Simulation summary

[LAK on r²SCAN geometries] amorphous indium zinc oxide with an atomic In:Zn ratio of 1:1, O atom (bonded to 4 In; 2.86 Å from the defect) at interstitial H (charge -1; as H on metal; nearest metals In at 1.8 Å, Zn at 2.3 Å, Zn at 2.7 Å, Zn at 2.9 Å and Zn at 3.0 Å) (remark: such values missed their lab check; a learned potential made the glass; usually not the lowest form at this charge; includes a lasting rearrangement of the glass): ¹⁷O quadrupole coupling constant (C_Q) = 1.26 MHz
[ωB97M-V//r²SCAN+rVV10] HCOOH bound to hydroxylated monoclinic ZrO2(-111), areal density of bridging OH 4.5/nm², intact molecule, surface coverage 0.75 nm^-2 (remark: not checked against measurements; at best metastable, as a reacted form is lower in r2SCAN+rVV10; a bond of the surface opens): electronic adsorption energy ΔE_ads, exothermic negative = -1.19 eV